With r²SCAN+rVV10, we obtain for Si2H2Cl4 [P2_1/c] (+1% uniaxial strain along [001]) a volume of 23 Å³ per atom. Calculations on calcium hydride fluoride [P4_222] with WC (remark: doubtful: it includes the strain energy of another functional's geometry) yield a total-energy difference E − E(ordered F-43m) of -8.292 meV/atom. With hybrid DFT (HSE06), we obtain for Ba2UCrO6 [Fm-3m] a maximum site-projected spin moment of 2.807 Bohr magnetons. With DFT-PBEsol, we obtain for AgAlGeS4 [C2] an electron effective mass m* of 0.81 m_0.